Computed values

With LDA on r2SCAN+rVV10 geometries, we obtain for an unsupported (011) nanosheet comprising 8 cationic layers of m-Hf<sub>0.5</sub>Zr<sub>0.5</sub>O<sub>2</sub> (P21/c) (alternating Hf/Zr planes, 1 extra O in peroxide form per face per 38 Å² cell) (remark: not checked against measurements) an E<sub>surf</sub> (mean of both faces, relative to the crystal and free O2 at 0 K) of 1.67 J m⁻², an E − E<sub>ref</sub> (ref.: bulk monoclinic P21/c with isolated O<sub>2</sub> at 0 K) of 488.6 meV per cation, a reaction energy per O added to the bare film as a peroxide from O<sub>2</sub> (negative if favourable) of -0.214 eV and a magnitude of the vacuum-level offset between the two faces of 0.14 eV.